Calculated properties

InCu7O4 [C2/m], +1% uniaxial strain along [001], other dimensions held | LDA | theoretical lowest direct bandgap 0.677 eV